First-principles data

1. silicon disulfide (P$\bar{3}$c1, #165): r2SCAN+D4 barrier height for layer gliding 0.12 meV/Å^2, energy barrier for interlayer sliding at the more resistant gap if two exist 0.12 meV/Å^2
2. W$_{6}$SrO$_{12}$(3$\bar{1}$$\bar{2}$1) (R$\bar{3}$, #148): r2SCAN meta-GGA (remark: may be polar) surface energy γ 1.0 J/m²
3. AlZnPd$_{2}$ (Fm$\bar{3}$m, #225): r2SCAN meta-GGA crystal density 9.02 g/cm3, energy relative to competing phases 12 meV atom⁻¹, cohesive energy 4.06 eV per atom, density of states at the Fermi level 0.34 per eV per atom
4. Cd$_{6}$Mg$_{24}$CuTlS$_{32}$ (P$\bar{4}$3m, #215): r2SCANh E$_{form}$ -1.4 eV per atom
5. Cs4RbCuO3 (C2/m): r2SCAN meta-GGA E$_{form}$ -1.1 eV per atom
6. Be$_{2}$NH$_{3}$Te$_{2}$ (Cmc2$_{1}$, #36): r2SCAN+rVV10 crystal density 4.03 g/cm3, cohesive energy 3.56 eV per atom
7. Mn$_{8}$BeCa$_{7}$Te$_{8}$O$_{48}$(011) (P1, #1): r2SCAN+U (remark: may be polar) surface energy γ 1.2 J/m²
8. perovskite NdCuO3 (Pnma): r2SCAN meta-GGA crystal density 7.53 g/cm3, energy relative to competing phases -7 meV atom⁻¹